Relaxed structures from a DFT study of P on Si's site at the C core of the Lomer edge dislocation in SiC (F-43m)

They can include metastable forms and reference structures, such as a clean host or a free molecule. Learned potentials proposed many of the starting structures, and made any amorphous part.

The defect in the dipole's cell (C280PSi279, charge +1), relaxed in r2SCAN:
560
Lattice="15.3561 -15.482 -1.5404 15.3562 15.482 1.5401 0 0 12.3218" pbc="T T T"
Si 15.307 -13.823 0
C 13.892 -12.657 0
C 16.958 -12.727 0
Si 15.745 -9.399 0
Si 18.826 -9.444 0
Si 12.735 -9.319 0
Si 9.728 -9.2 0
C 20.43 -8.354 0
C 14.273 -8.268 0
C 17.31 -8.307 0
C 8.187 -8.195 0
C 11.269 -8.208 0
Si 6.649 -5.159 0
Si 9.726 -5.159 0
Si 12.735 -5.07 0
Si 15.731 -4.989 0
Si 18.819 -4.95 0
Si 21.964 -4.882 0
Si 25.122 -4.882 0
C 8.187 -4.176 0
C 5.178 -4.058 0
C 11.197 -4.058 0
C 14.165 -3.906 0
C 17.215 -3.861 0
C 20.339 -3.79 0
C 26.748 -3.789 0
C 23.544 -3.691 0
Si 7.038 -1.038 0
Si 9.338 -1.038 0
Si 4.177 -0.677 0
Si 12.199 -0.677 0
Si 1.127 -0.584 0
Si 15.251 -0.583 0
Si 18.357 -0.517 0
Si 28.742 -0.521 -0.002
Si 21.555 -0.371 0.001
Si 25.563 -0.366 0.009
C 15.065 -14.907 1.541
Si 14.072 -11.569 1.542
Si 17.121 -11.634 1.541
C 18.756 -10.562 1.54
C 15.658 -10.494 1.54
C 12.668 -10.386 1.533
Si 8.187 -7.179 1.541
Si 11.272 -7.183 1.54
Si 14.286 -7.196 1.54
Si 17.324 -7.194 1.54
Si 20.433 -7.206 1.54
Si 23.543 -7.21 1.54
C 6.64 -6.176 1.54
C 9.734 -6.176 1.54
C 12.777 -6.119 1.54
C 15.786 -6.084 1.54
C 18.866 -6.076 1.54
C 21.988 -6.036 1.54
Si 8.188 -3.172 1.54
Si 5.251 -3.015 1.54
Si 11.125 -3.015 1.54
Si 14.041 -2.821 1.54
Si 17.096 -2.759 1.54
Si 20.254 -2.669 1.54
Si 26.839 -2.671 1.54
Si 23.542 -2.542 1.54
C 6.772 -2.048 1.54
C 9.604 -2.048 1.54
C 3.929 -1.758 1.54
C 12.447 -1.758 1.54
C 15.466 -1.67 1.54
C 18.562 -1.611 1.54
C 28.531 -1.612 1.54
C 21.776 -1.48 1.54
C 25.324 -1.474 1.54
Si 6.232 1.435 1.54
Si 10.142 1.435 1.54
Si 3.043 1.597 1.54
Si 13.329 1.597 1.54
Si 16.419 1.661 1.54
Si 27.65 1.734 1.54
Si 19.437 1.756 1.54
Si 22.232 2.072 1.54
P 24.804 2.11 1.54
C 8.186 2.409 1.54
C 4.775 2.655 1.54
C 11.597 2.655 1.54
C 14.766 2.756 1.54
C 17.82 2.828 1.54
C 26.329 3.001 1.54
C 20.706 3.051 1.54
C 23.565 3.294 1.54
Si 6.621 5.944 1.54
Si 9.753 5.944 1.54
Si 12.903 6.038 1.54
Si 15.983 6.085 1.54
Si 18.992 6.164 1.54
Si 22.001 6.28 1.54
C 8.187 7.11 1.54
C 11.299 7.129 1.54
C 14.418 7.177 1.54
C 17.455 7.217 1.54
C 20.461 7.274 1.54
Si 18.997 10.411 1.54
Si 12.912 10.532 1.54
Si 16.001 10.492 1.54
C 14.517 11.622 1.54
C 17.567 11.576 1.54
C 24.377 1.102 3.035
Si 15.317 -13.822 3.082
C 13.916 -12.655 3.081
C 16.967 -12.726 3.081
Si 15.747 -9.399 3.08
Si 18.827 -9.444 3.08
Si 12.735 -9.321 3.08
Si 9.729 -9.203 3.084
C 20.43 -8.354 3.08
C 14.273 -8.269 3.078
C 17.311 -8.306 3.08
C 8.187 -8.197 3.079
C 11.269 -8.21 3.079
Si 6.649 -5.16 3.081
Si 9.726 -5.159 3.081
Si 12.735 -5.07 3.08
Si 15.731 -4.989 3.08
Si 18.819 -4.95 3.08
Si 21.964 -4.882 3.08
Si 25.122 -4.882 3.08
C 8.188 -4.176 3.081
C 5.178 -4.058 3.081
C 11.197 -4.059 3.08
C 14.165 -3.907 3.08
C 17.215 -3.861 3.08
C 20.339 -3.791 3.08
C 26.748 -3.789 3.08
C 23.544 -3.691 3.08
Si 7.038 -1.038 3.081
Si 9.338 -1.038 3.081
Si 4.177 -0.677 3.081
Si 12.199 -0.677 3.081
Si 1.127 -0.584 3.081
Si 15.252 -0.583 3.081
Si 18.357 -0.517 3.081
Si 28.742 -0.521 3.082
Si 21.555 -0.371 3.079
Si 25.563 -0.366 3.071
C 5.895 0.377 3.081
C 10.48 0.377 3.081
C 2.796 0.514 3.081
C 13.579 0.514 3.08
C 16.669 0.575 3.081
C 19.77 0.673 3.08
C 27.328 0.669 3.082
C 22.739 1.076 3.071
Si 8.187 3.576 3.08
Si 4.905 3.76 3.081
Si 11.468 3.76 3.08
Si 14.608 3.849 3.081
Si 17.656 3.917 3.081
Si 20.604 4.1 3.084
Si 26.47 4.101 3.096
Si 23.543 4.295 3.098
C 6.594 4.782 3.08
C 9.778 4.782 3.08
C 12.972 4.921 3.081
C 16.068 4.992 3.08
C 19.054 5.107 3.08
C 22.016 5.262 3.073
C 25.072 5.266 3.077
Si 11.296 8.277 3.08
Si 14.406 8.289 3.081
Si 17.444 8.286 3.081
Si 20.458 8.297 3.08
C 9.743 9.447 3.08
C 12.864 9.408 3.081
C 15.944 9.4 3.08
C 18.954 9.363 3.08
Si 14.64 12.721 3.081
Si 17.692 12.66 3.081
C 16.267 13.812 3.081
C 15.067 -14.907 4.621
Si 14.077 -11.564 4.622
Si 17.125 -11.633 4.621
C 18.759 -10.562 4.621
C 15.664 -10.491 4.621
C 12.678 -10.376 4.621
Si 8.187 -7.181 4.621
Si 11.273 -7.185 4.621
Si 14.286 -7.197 4.62
Si 17.324 -7.194 4.62
Si 20.434 -7.205 4.621
Si 23.543 -7.209 4.621
C 6.641 -6.177 4.62
C 9.734 -6.178 4.62
C 12.777 -6.119 4.62
C 15.787 -6.084 4.62
C 18.866 -6.076 4.62
C 21.988 -6.035 4.621
Si 8.188 -3.173 4.621
Si 5.251 -3.015 4.621
Si 11.125 -3.015 4.621
Si 14.041 -2.821 4.621
Si 17.095 -2.759 4.621
Si 20.253 -2.668 4.62
Si 26.834 -2.664 4.618
Si 23.539 -2.537 4.619
C 6.771 -2.048 4.621
C 9.604 -2.048 4.621
C 3.929 -1.758 4.621
C 12.446 -1.759 4.621
C 15.465 -1.671 4.621
C 18.56 -1.612 4.621
C 28.529 -1.611 4.621
C 21.772 -1.477 4.619
C 25.313 -1.463 4.613
Si 6.234 1.435 4.621
Si 10.142 1.435 4.621
Si 3.049 1.597 4.621
Si 13.328 1.597 4.621
Si 16.417 1.661 4.621
Si 19.437 1.757 4.622
Si 27.657 1.756 4.626
Si 22.253 2.087 4.626
Si 24.839 2.1 4.631
C 8.187 2.408 4.621
C 4.778 2.655 4.621
C 11.597 2.655 4.621
C 14.764 2.756 4.621
C 17.817 2.828 4.621
C 20.702 3.047 4.62
C 26.391 3.046 4.624
C 23.544 3.322 4.624
Si 6.621 5.944 4.621
Si 9.753 5.944 4.621
Si 12.903 6.038 4.621
Si 15.983 6.085 4.621
Si 18.992 6.163 4.621
Si 22.002 6.275 4.621
C 8.187 7.11 4.621
C 11.299 7.129 4.621
C 14.418 7.177 4.621
C 17.455 7.217 4.621
C 20.462 7.271 4.618
Si 18.997 10.411 4.621
Si 12.912 10.532 4.621
Si 16.001 10.492 4.621
C 14.517 11.622 4.621
C 17.567 11.576 4.621
Si 15.317 -13.821 6.161
C 13.916 -12.654 6.161
C 16.968 -12.726 6.161
Si 15.749 -9.397 6.161
Si 18.828 -9.443 6.161
Si 12.74 -9.317 6.161
Si 9.73 -9.204 6.161
C 20.431 -8.353 6.161
C 14.277 -8.266 6.161
C 17.313 -8.305 6.161
C 8.187 -8.196 6.161
C 11.271 -8.208 6.161
Si 6.649 -5.161 6.161
Si 9.726 -5.161 6.161
Si 12.735 -5.072 6.161
Si 15.73 -4.99 6.161
Si 18.819 -4.95 6.161
Si 21.964 -4.88 6.16
Si 25.12 -4.879 6.16
C 8.188 -4.177 6.161
C 5.178 -4.059 6.161
C 11.197 -4.059 6.161
C 14.164 -3.907 6.161
C 17.214 -3.861 6.161
C 20.339 -3.79 6.16
C 26.745 -3.785 6.159
C 23.544 -3.689 6.16
Si 7.038 -1.038 6.161
Si 9.338 -1.039 6.161
Si 4.178 -0.677 6.161
Si 12.198 -0.677 6.161
Si 1.128 -0.584 6.161
Si 15.249 -0.583 6.161
Si 18.352 -0.516 6.161
Si 28.737 -0.517 6.162
Si 21.545 -0.366 6.162
Si 25.542 -0.365 6.161
C 5.896 0.377 6.161
C 10.479 0.376 6.161
C 2.798 0.514 6.161
C 13.578 0.514 6.161
C 16.665 0.575 6.161
C 19.761 0.672 6.161
C 27.327 0.673 6.161
C 22.723 1.068 6.16
C 24.358 1.065 6.151
Si 8.187 3.576 6.161
Si 4.907 3.76 6.161
Si 11.468 3.76 6.161
Si 14.608 3.85 6.161
Si 17.656 3.917 6.161
Si 20.606 4.101 6.162
Si 26.482 4.104 6.167
Si 23.543 4.292 6.166
C 6.596 4.782 6.161
C 9.779 4.782 6.161
C 12.972 4.921 6.161
C 16.067 4.992 6.161
C 19.054 5.107 6.161
C 22.013 5.268 6.16
C 25.075 5.268 6.161
Si 11.296 8.277 6.161
Si 14.406 8.289 6.161
Si 17.444 8.286 6.161
Si 20.459 8.295 6.16
C 9.742 9.448 6.161
C 12.864 9.408 6.161
C 15.943 9.399 6.161
C 18.954 9.363 6.16
Si 14.638 12.722 6.161
Si 17.692 12.66 6.161
C 16.267 13.812 6.161
C 15.067 -14.907 7.701
Si 14.077 -11.564 7.7
Si 17.125 -11.633 7.701
C 18.759 -10.562 7.701
C 15.664 -10.491 7.701
C 12.678 -10.376 7.701
Si 8.187 -7.181 7.701
Si 11.273 -7.185 7.701
Si 14.286 -7.197 7.702
Si 17.324 -7.194 7.701
Si 20.434 -7.205 7.701
Si 23.543 -7.208 7.701
C 6.641 -6.177 7.702
C 9.734 -6.178 7.702
C 12.777 -6.119 7.702
C 15.787 -6.084 7.702
C 18.866 -6.075 7.701
C 21.988 -6.034 7.701
Si 8.188 -3.173 7.701
Si 5.251 -3.016 7.701
Si 11.124 -3.016 7.701
Si 14.04 -2.821 7.701
Si 17.094 -2.76 7.701
Si 20.253 -2.668 7.701
Si 26.833 -2.665 7.701
Si 23.541 -2.537 7.701
C 6.771 -2.048 7.701
C 9.604 -2.048 7.701
C 3.929 -1.758 7.701
C 12.446 -1.759 7.701
C 15.465 -1.671 7.701
C 18.558 -1.612 7.701
C 28.529 -1.611 7.701
C 21.77 -1.479 7.701
C 25.316 -1.476 7.701
Si 6.235 1.435 7.701
Si 10.142 1.435 7.701
Si 3.049 1.597 7.701
Si 13.327 1.597 7.701
Si 16.416 1.661 7.701
Si 19.435 1.758 7.701
Si 27.654 1.758 7.701
Si 22.251 2.085 7.701
Si 24.833 2.087 7.701
C 8.187 2.408 7.701
C 4.779 2.655 7.701
C 11.596 2.655 7.701
C 14.763 2.756 7.701
C 17.815 2.829 7.701
C 20.7 3.047 7.701
C 26.387 3.045 7.701
C 23.544 3.319 7.701
Si 6.622 5.944 7.701
Si 9.753 5.944 7.701
Si 12.903 6.039 7.701
Si 15.983 6.085 7.701
Si 18.992 6.163 7.701
Si 22.001 6.277 7.701
C 8.187 7.111 7.701
C 11.299 7.129 7.701
C 14.417 7.178 7.702
C 17.454 7.217 7.701
C 20.46 7.274 7.701
Si 18.997 10.41 7.701
Si 12.911 10.535 7.7
Si 16 10.493 7.701
C 14.516 11.622 7.701
C 17.567 11.575 7.701
Si 15.317 -13.822 9.24
C 13.916 -12.655 9.241
C 16.967 -12.726 9.241
Si 15.747 -9.399 9.242
Si 18.827 -9.444 9.241
Si 12.735 -9.321 9.242
Si 9.729 -9.203 9.238
C 20.431 -8.354 9.241
C 14.273 -8.269 9.244
C 17.311 -8.306 9.242
C 8.187 -8.197 9.243
C 11.269 -8.21 9.243
Si 6.649 -5.16 9.241
Si 9.726 -5.159 9.241
Si 12.735 -5.07 9.242
Si 15.731 -4.989 9.242
Si 18.819 -4.949 9.242
Si 21.964 -4.88 9.242
Si 25.12 -4.879 9.242
C 8.187 -4.176 9.241
C 5.178 -4.058 9.242
C 11.197 -4.059 9.241
C 14.164 -3.907 9.242
C 17.215 -3.861 9.242
C 20.339 -3.79 9.242
C 26.745 -3.785 9.243
C 23.543 -3.689 9.242
Si 7.038 -1.038 9.241
Si 9.338 -1.039 9.241
Si 4.178 -0.677 9.241
Si 12.198 -0.677 9.241
Si 1.127 -0.584 9.241
Si 15.249 -0.583 9.241
Si 18.352 -0.516 9.241
Si 28.737 -0.517 9.24
Si 21.544 -0.366 9.241
Si 25.542 -0.365 9.241
C 5.896 0.377 9.241
C 10.479 0.377 9.241
C 2.798 0.514 9.242
C 13.578 0.514 9.241
C 16.665 0.575 9.241
C 19.761 0.672 9.241
C 27.327 0.673 9.241
C 22.723 1.068 9.243
Si 8.187 3.576 9.242
Si 4.907 3.76 9.241
Si 11.468 3.76 9.241
Si 14.607 3.85 9.241
Si 17.656 3.917 9.241
Si 20.606 4.101 9.24
Si 26.482 4.104 9.236
Si 23.543 4.292 9.236
C 6.596 4.782 9.242
C 9.779 4.782 9.242
C 12.971 4.921 9.242
C 16.067 4.992 9.242
C 19.054 5.107 9.242
C 22.013 5.268 9.242
C 25.075 5.268 9.241
Si 11.296 8.278 9.241
Si 14.405 8.29 9.242
Si 17.443 8.286 9.241
Si 20.459 8.295 9.242
C 9.742 9.449 9.242
C 12.862 9.41 9.242
C 15.943 9.4 9.241
C 18.954 9.363 9.242
Si 14.637 12.723 9.241
Si 17.692 12.66 9.241
C 16.267 13.811 9.241
C 24.358 1.065 9.251
C 15.065 -14.907 10.781
Si 14.072 -11.569 10.78
Si 17.121 -11.634 10.781
C 18.756 -10.562 10.782
C 15.658 -10.494 10.782
C 12.668 -10.386 10.789
Si 8.187 -7.179 10.782
Si 11.272 -7.183 10.782
Si 14.286 -7.196 10.782
Si 17.324 -7.194 10.782
Si 20.433 -7.205 10.782
Si 23.543 -7.209 10.782
C 6.64 -6.176 10.782
C 9.734 -6.176 10.782
C 12.777 -6.119 10.782
C 15.786 -6.084 10.782
C 18.866 -6.076 10.782
C 21.988 -6.035 10.782
Si 8.188 -3.173 10.782
Si 5.251 -3.015 10.782
Si 11.125 -3.015 10.782
Si 14.041 -2.821 10.782
Si 17.095 -2.759 10.782
Si 20.253 -2.668 10.782
Si 26.834 -2.664 10.784
Si 23.539 -2.537 10.783
C 6.771 -2.048 10.782
C 9.604 -2.048 10.782
C 3.929 -1.758 10.782
C 12.446 -1.758 10.782
C 15.465 -1.67 10.782
C 18.56 -1.611 10.782
C 28.529 -1.611 10.781
C 21.772 -1.477 10.783
C 25.313 -1.463 10.789
Si 6.234 1.435 10.782
Si 10.142 1.435 10.782
Si 3.049 1.597 10.781
Si 13.328 1.597 10.782
Si 16.417 1.661 10.781
Si 19.437 1.757 10.78
Si 27.657 1.755 10.777
Si 22.253 2.087 10.776
Si 24.839 2.1 10.771
C 8.187 2.408 10.782
C 4.778 2.655 10.782
C 11.597 2.655 10.782
C 14.764 2.756 10.782
C 17.817 2.828 10.782
C 20.702 3.047 10.782
C 26.391 3.046 10.778
C 23.544 3.322 10.779
Si 6.621 5.944 10.782
Si 9.753 5.944 10.782
Si 12.903 6.039 10.782
Si 15.983 6.085 10.781
Si 18.992 6.163 10.781
Si 22.002 6.275 10.782
C 8.187 7.111 10.782
C 11.299 7.129 10.782
C 14.417 7.178 10.782
C 17.455 7.217 10.782
C 20.462 7.272 10.784
Si 18.997 10.411 10.782
Si 12.911 10.535 10.783
Si 16 10.493 10.782
C 14.516 11.622 10.782
C 17.567 11.576 10.782
C 5.895 0.377 12.322
C 10.48 0.377 12.322
C 2.796 0.514 12.322
C 13.579 0.514 12.322
C 16.669 0.575 12.322
C 19.77 0.673 12.322
C 27.328 0.669 12.32
C 22.739 1.076 12.331
Si 8.187 3.576 12.322
Si 4.905 3.76 12.322
Si 11.468 3.76 12.322
Si 14.608 3.849 12.322
Si 17.656 3.917 12.321
Si 20.604 4.1 12.319
Si 26.47 4.1 12.306
Si 23.543 4.295 12.305
C 6.594 4.782 12.322
C 9.778 4.782 12.322
C 12.972 4.921 12.322
C 16.068 4.992 12.322
C 19.054 5.107 12.322
C 22.016 5.262 12.329
C 25.071 5.266 12.325
Si 11.296 8.277 12.322
Si 14.406 8.289 12.322
Si 17.444 8.286 12.322
Si 20.458 8.297 12.322
C 9.742 9.448 12.322
C 12.864 9.408 12.322
C 15.943 9.4 12.322
C 18.953 9.364 12.322
Si 14.638 12.722 12.321
Si 17.691 12.66 12.322
C 16.266 13.812 12.322
C 24.377 1.102 12.367
